[DFT-r2SCAN] PdAgSb₄ (space group P2₁/c, #14): n(Sb 5p) per atom summed over filled states = 3.3, band center ε_5p − EF of occupied Sb states = -3.00 eV
[r2SCAN+U+rVV10] Cu(OH)Cl (space group P21/c): n(Cl 3p) per atom summed over filled states = 5.6, barycentre of the filled part of the Cl 3p band referenced to the valence band edge Ev = -1.74 eV
[DFT-r2SCAN] LiGaGeO₄ (space group R3̄, #148): n(Ge 4p) per atom summed over filled states = 1.0, barycentre of the filled part of the Ge 4p band referenced to the valence band edge Ev = -4.31 eV, n(O 2p) per atom summed over filled states = 5.0, barycentre of the filled part of the O 2p band referenced to the valence band edge Ev = -2.31 eV
[DFT-r2SCAN] La₁₀Y₉S₂₇ (space group C2/m, #12): n(La 5d) per atom summed over filled states = 1.8, n(La 4f) per atom summed over filled states = 0.2, band center ε_4f − EF of occupied La states = -3.47 eV, n(Y 4d) per atom summed over filled states = 1.8, n(S 3p) per atom summed over filled states = 4.7, band center ε_3p − EF of occupied S states = -4.08 eV
[r2SCAN+U] Sr₂BiNiO₆ (space group I4/m, #87): n(O 2p) per atom summed over filled states = 5.1, barycentre of the filled part of the O 2p band referenced to the valence band edge Ev = -2.32 eV
[DFT-r2SCAN] LiPTeO₅ (space group P1̄, #2): n(P 3p) per atom summed over filled states = 1.1, barycentre of the filled part of the P 3p band referenced to the valence band edge Ev = -5.38 eV, n(Te 5s) per atom summed over filled states = 1.5, barycentre of the filled part of the Te 5s band referenced to the valence band edge Ev = -8.52 eV, n(Te 5p) per atom summed over filled states = 1.8, barycentre of the filled part of the Te 5p band referenced to the valence band edge Ev = -4.97 eV
[DFT-r2SCAN] Zr₄Ti₂C₃S₃ (space group C2/c, #15): n(Zr 4d) per atom summed over filled states = 2.9, n(Ti 3d) per atom summed over filled states = 2.8, band center ε_3d − EF of occupied Ti states = -2.93 eV, n(C 2p) per atom summed over filled states = 3.3, band center ε_2p − EF of occupied C states = -3.56 eV, n(S 3p) per atom summed over filled states = 4.6
[DFT-r2SCAN] ScTiIn2 (space group P4/mmm): n(Sc 3d) per atom summed over filled states = 1.9, band center ε_3d − EF of occupied Sc states = -1.66 eV, n(Ti 3d) per atom summed over filled states = 2.9, band center ε_3d − EF of occupied Ti states = -1.38 eV, n(In 5s) per atom summed over filled states = 1.1, band center ε_5s − EF of occupied In states = -6.11 eV
[r2SCAN+rVV10] (NH₄)₂Pd(C₂O₄)₂·2H₂O (space group P2₁/c, #14): n(N 2p) per atom summed over filled states = 4.2, barycentre of the filled part of the N 2p band referenced to the valence band edge Ev = -7.18 eV, n(H 1s) per atom summed over filled states = 0.4, barycentre of the filled part of the H 1s band referenced to the valence band edge Ev = -7.40 eV, n(Pd 4d) per atom summed over filled states = 8.6, barycentre of the filled part of the Pd 4d band referenced to the valence band edge Ev = -1.24 eV
[DFT-r2SCAN] CaPtV2O8 (space group P-3m1): n(Pt 5d) per atom summed over filled states = 7.4, barycentre of the filled part of the Pt 5d band referenced to the valence band edge Ev = -3.98 eV, n(V 3d) per atom summed over filled states = 3.0, barycentre of the filled part of the V 3d band referenced to the valence band edge Ev = -3.68 eV, n(O 2p) per atom summed over filled states = 4.8, barycentre of the filled part of the O 2p band referenced to the valence band edge Ev = -2.99 eV
[r2SCAN+rVV10] Sr₆Bi₂AsSe (space group P2₁/c, #14): n(Bi 6s) per atom summed over filled states = 1.8, band center ε_6s − EF of occupied Bi states = -10.76 eV, n(Bi 6p) per atom summed over filled states = 4.9, band center ε_6p − EF of occupied Bi states = -2.15 eV, n(As 4s) per atom summed over filled states = 1.8, band center ε_4s − EF of occupied As states = -10.38 eV
[DFT-r2SCAN] Ti₂NiSb₂ (space group P6₃/mmc, #194): n(Ti 3d) per atom summed over filled states = 3.0, band center ε_3d − EF of occupied Ti states = -2.03 eV, n(Ni 3d) per atom summed over filled states = 9.0, band center ε_3d − EF of occupied Ni states = -2.39 eV, n(Sb 5s) per atom summed over filled states = 1.6, band center ε_5s − EF of occupied Sb states = -10.63 eV